Calculated properties

Calculations on the reaction SiH2Cl2* → SiHCl2* + H* on Si-terminated CoSi2(111) precovered with 4.0 (Cp) per nm² (1.49 nm² cell) with rev-vdW-DF2 (remark: this method missed its lab check on clean surfaces' barriers; the layer has a lower arrangement that the search missed; the layer rearranges into a higher form than its reference, and a lower one may exist) yield an Ea from the adsorbed reactant of 1.19 eV and a transition-state energy relative to the gas-phase reactant of 0.75 eV.

With RPBE//rev-vdW-DF2, we obtain for the decomposition Al(CH3CH(CH2)CH3)3(a) → Al(CH3CH(CH2)CH3)2(a) + CH3CH(CH2)CH3(a) on pre-covered Al/Ni-terminated NiAl(110), 6.1 Cl nm⁻² (1.64 nm² cell) (remark: the layer rearranges into a higher form than its reference, and a lower one may exist; an adsorbed state may be short-lived; it may split as it lands; the saddle has no imaginary mode on a rigid slab; the search may have missed a lower arrangement of the layer; the saddle is mainly another motion than the bond's breaking; the reactant is unbound in this method, so this means little) an Ea from the adsorbed reactant of 0.68 eV.

With optB88-vdW//rev-vdW-DF2, we obtain for the reaction acac* → CH3C(O)CHC(CH2)O* + H* on Al/Cu-terminated η2-CuAl(001) (axes b < c < a) (acac: acetylacetonate) (remark: the same calculation in rev-vdW-DF2 missed its lab check) an Ea from the adsorbed reactant of 0.71 eV.

With RPBE//rev-vdW-DF2, we obtain for HCOOH(ads) → COOH(ads) + H(ads) on Mo(110) at a C6H6 precoverage of 1.7 nm⁻² (1.75 nm² cell) (remark: the barrier may be too high, as the path starts above the reactants' lowest state) an Ea from the adsorbed reactant of 0.19 eV and a reverse activation energy relative to the separately adsorbed products of 0.69 eV.

With optB88-vdW//rev-vdW-DF2, we obtain for the reaction cyclo[CH2CH2CH2CH2CH]* → cyclo[CH2CH2CH2CHCH]* + H* on Mo/Si-terminated tetragonal MoSi2(110) (remark: the same calculation in rev-vdW-DF2 missed its lab check; only an estimate, as no saddle converged) an Ea from the adsorbed reactant of 0.61 eV.

With rev-vdW-DF2, we obtain for the TiSi2(131) surface step SiHBr3(ad) → SiHBr2(ad) + Br(ad) (Strukturbericht C54, Si/Ti-terminated, cell edges a < b < c) (remark: this method missed its lab check; it probably has a faster way to split; further bonds break past the saddle) an Ea from the adsorbed reactant of 0.03 eV and a transition-state energy relative to the gas-phase reactant of -1.20 eV.

Calculations on the reaction NiCp(NO)* → Ni(NO)* + (Cp)* on Si-terminated NiSi2(111) precovered with 7.8 Cl per nm² (1.15 nm² cell) with optB88-vdW//rev-vdW-DF2 (remark: the same calculation in rev-vdW-DF2 missed its lab check on clean surfaces' barriers; an adsorbed state may be short-lived; the surface itself rearranges; the layer rearranges into a higher form than its reference, and a lower one may exist; only an estimate, as no saddle converged) yield an Ea from the adsorbed reactant of 0.87 eV.

Calculations on dissociation of adsorbed AlHF2 into AlF2* and H* on Al-terminated Ni2Al3(10-11) with rev-vdW-DF2 (remark: this method missed its lab check) yield an Ea from the adsorbed reactant of 0.48 eV and a transition-state energy relative to the gas-phase reactant of -1.86 eV.

Calculations on the reaction cyclo[C(CH3)(SiCl2)CHCHCHCH]* → (MeCp)* + SiCl2* on Sc/Si-terminated ScSi(010) (axes c < a < b) with rev-vdW-DF2 (remark: this method missed its lab check; the path may rise further; the barrier may be far too high, as the path may not begin at the reactant's lowest pose; only an estimate, as no saddle converged; further bonds break past the saddle) yield an Ea from the adsorbed reactant of 0.26 eV.

With optB88-vdW//rev-vdW-DF2, we obtain for the reaction Rh(C2H4)(Cp)* → Rh(C2H4)* + (Cp)* on Rh(100) (remark: the same calculation in rev-vdW-DF2 missed its lab check; a bond is so stretched that an adsorbate may be little more than its pieces; a pose with a barely broken bond is lower; the barrier may be far too high, as the path may not begin at the reactant's lowest pose) an Ea from the adsorbed reactant of 0.67 eV.

With r2SCAN+rVV10//rev-vdW-DF2, we obtain for the H-transfer step from adsorbed CH3C(CH)(CH2)NH2 to the Pt(111) surface, CH3C(CH)(CH2)NH2* → CH3C(C)(CH2)NH2* + H* (remark: the same calculation in rev-vdW-DF2 missed its lab check) an Ea from the adsorbed reactant of 0.66 eV.

Calculations on the reaction Al(CH3CH(CH2)CH3)Cl* → Al(CH3CH(CH2)CH3)* + Cl* on Al/Cu-terminated θ-CuAl2(101) with optB88-vdW//rev-vdW-DF2 (remark: the same calculation in rev-vdW-DF2 missed its lab check) yield an Ea from the adsorbed reactant of 0.37 eV.

Calculations on the reaction Ir(EtCp)(chd)* → Ir(EtCp)* + chd* on Ir(111) precovered with 5.0 O per nm² (1.61 nm² cell, chd: 1,3-cyclohexadiene) with r2SCAN+rVV10//rev-vdW-DF2 (remark: the same calculation in rev-vdW-DF2 missed its lab check on clean surfaces' barriers; an adsorbed state may be short-lived; the path may rise further; only an estimate, as no saddle converged) yield an Ea from the adsorbed reactant of 0.00 eV.

Calculations on the reaction CoCp(CO)2* → Co(cyclo[CCHCHCHCH])(CO)2* + H* on Co/Si-terminated CoSi(100) precovered with 20.5 Co per nm² (1.56 nm² cell) with rev-vdW-DF2 (remark: this method missed its lab check on clean surfaces' barriers; a pose with a barely broken bond is lower; an adsorbate's ring lies on the surface, and has nearly left its metal; an adsorbed state may be short-lived; it may split as it lands) yield an Ea from the adsorbed reactant of 0.54 eV.

Calculations on CH3CH2OH(ads) → CH3CHOH(ads) + H(ads) on Ru(0001) at a C2H5 precoverage of 4.9 nm⁻² (1.02 nm² cell) with RPBE//rev-vdW-DF2 (remark: the layer has a lower arrangement that the search missed; the barrier may be too high, as the path starts above the reactants' lowest state; the search may have missed a lower arrangement of the layer; the reactant is unbound in this method, so this means little) yield an Ea from the adsorbed reactant of 1.44 eV.

Calculations on the surface reaction CH3CH(CH3)CH3_ads → CH3C(CH3)CH3_ads + H_ads on RuAl(110), Al/Ru termination with rev-vdW-DF2 (remark: this method missed its lab check) yield an Ea from the adsorbed reactant of 0.87 eV and a transition-state energy relative to the gas-phase reactant of 0.29 eV.

With rev-vdW-DF2, we obtain for the reaction SiHI* → SiI* + H* on Si/Ti-terminated Ti5Si3(0001) (remark: this method missed its lab check; the program warned about an electronic state) an Ea from the adsorbed reactant of 0.88 eV.

Calculations on the reaction Pt(CH3)3(Cp)* → Pt(CH3)3* + (Cp)* on Si-terminated PtSi(011) (axes b < a < c) precovered with 5.7 I per nm² (1.58 nm² cell) with rev-vdW-DF2 (remark: this method missed its lab check on clean surfaces' barriers; the surface itself rearranges; the layer rearranges into a higher form than its reference, and a lower one may exist) yield an Ea from the adsorbed reactant of 1.09 eV and a transition-state energy relative to the gas-phase reactant of 0.66 eV.

With rev-vdW-DF2, we obtain for the reaction Al(CH3CH(CH2)CH3)2(N(CH3)2)* → Al(CH3CH(CH2)CH3)2* + N(CH3)2* on Al-terminated D023-ZrAl3(110) (remark: this method missed its lab check) an Ea from the adsorbed reactant of 0.50 eV and a transition-state energy relative to the gas-phase reactant of -1.54 eV.

With r2SCAN+rVV10//rev-vdW-DF2, we obtain for the reaction Rh(PF3)* → Rh* + PF3* on Al/Rh-terminated RhAl(110) precovered with 7.9 P per nm² (1.01 nm² cell) (remark: the same calculation in rev-vdW-DF2 missed its lab check on clean surfaces' barriers; the surface itself rearranges; the layer rearranges into a lower form than its reference; the layer has a lower arrangement that the search missed; counts from the reactant's rearranged layer; the top may be too high, as its layer is in a higher form than the reactant's; the search may have missed a lower arrangement of the layer; the barrier may be too low, as DFT didn't follow the whole path) an Ea from the adsorbed reactant of 1.08 eV.

With r2SCAN+rVV10//rev-vdW-DF2, we obtain for the reaction Ta(CH3)3Cl2* → Ta(CH3)2Cl2* + CH3* on Si-terminated TaSi2(10-12) precovered with 6.5 CH3 per nm² (1.53 nm² cell) (remark: the same calculation in rev-vdW-DF2 missed its lab check on clean surfaces' barriers; the surface itself rearranges; the layer rearranges into a higher form than its reference, and a lower one may exist) an Ea from the adsorbed reactant of 1.33 eV and a transition-state energy relative to the gas-phase reactant of 0.76 eV.

With r2SCAN+rVV10//rev-vdW-DF2, we obtain for the reaction ScCp2Cl* → ScCpCl* + (Cp)* on Al/Sc-terminated Al3Sc(111) precovered with 15.3 Al per nm² (2.03 nm² cell) (remark: the same calculation in rev-vdW-DF2 missed its lab check on clean surfaces' barriers; the surface itself rearranges; the layer rearranges into a higher form than its reference, and a lower one may exist; only an estimate, as no saddle converged; DFT didn't follow the whole path) an Ea from the adsorbed reactant of 1.18 eV and a transition-state energy relative to the gas-phase reactant of -0.38 eV.

Calculations on SiBrCl* → SiBr* + Cl* on Si-terminated ZrSi2(021) (c < a < b) with RPBE//rev-vdW-DF2 (remark: the saddle is mainly another motion than the bond's breaking) yield an Ea from the adsorbed reactant of 0.29 eV.

Calculations on the reaction TaF* → Ta* + F* on Al-terminated Al3Ta(110) precovered with 9.3 C per nm² (1.4 nm² cell) with RPBE//rev-vdW-DF2 (remark: the surface itself rearranges; the layer rearranges into a lower form than its reference; an adsorbed state may be short-lived; the layer has a lower arrangement that the search missed; the barrier may be too high, as the path starts above the reactants' lowest state; the saddle has no imaginary mode on a rigid slab; counts from the reactant's rearranged layer; the top may be too high, as its layer is in a higher form than the reactant's; the search may have missed a lower arrangement of the layer; may include a further rebuilding of the surface; the barrier may be too low, as DFT didn't follow the whole path) yield an Ea from the adsorbed reactant of 1.70 eV.

Calculations on the acac-release step BH2OC(CH3)(CHC(CH3)(O))* ⟶ acac* + BH2* at the Ni(111) surface (acac: acetylacetonate) with optB88-vdW//rev-vdW-DF2 (remark: the same calculation in rev-vdW-DF2 missed its lab check; a lower, chelated state may have been missed) yield an Ea from the adsorbed reactant of 0.78 eV.

With r2SCAN+rVV10//rev-vdW-DF2, we obtain for H loss from CHOH* to give COH* and H* on the Si-terminated (210) facet of HfSi (axis convention b < c < a) (remark: the same calculation in rev-vdW-DF2 missed its lab check) an Ea from the adsorbed reactant of 1.25 eV.

Calculations on the dissociation step Mo(NH3)P(PF3)2(ad) → MoP(PF3)2(ad) + NH3(ad) on β-Mo2N(001) with mixed Mo/N termination with RPBE//rev-vdW-DF2 yield an Ea from the adsorbed reactant of 1.12 eV.

With optB88-vdW//rev-vdW-DF2, we obtain for Br transfer to the surface (WBr5* → WBr4* + Br*) on the Si-terminated (112) slab of tetragonal WSi2 with a preadsorbed H layer of 7.2 atoms nm⁻² (1.24 nm² cell) (remark: the same calculation in rev-vdW-DF2 missed its lab check on clean surfaces' barriers; the layer rearranges into a higher form than its reference, and a lower one may exist) an Ea from the adsorbed reactant of 0.05 eV and a ΔETS relative to the clean surface (gas-phase reference for both) of 1.54 eV.

With RPBE//rev-vdW-DF2, we obtain for the reaction HfCp2NCl* → HfCp2N* + Cl* on Hf/N-terminated HfN(100) an Ea from the adsorbed reactant of 1.20 eV.